* InP(110) + 2.7 Cl/nm² (adsorbed on the bare surface), 1.47 nm² surface cell: r2SCAN+rVV10 (remark: a rebuilt layer, which a real surface needn't reach) pre-modification mean Bader charge of surface In that becomes bonded to 1 added Cl 0.89 e, avg. Bader partial charge, surface In carrying 1 added Cl, after modification 1.04 e, average backbond length to P before the modification for surface In bound to 1 of the added Cl (intact backbonds only) 2.529 Å, final mean length of surviving In–P back bonds at surface In coordinated by 1 added Cl 2.548 Å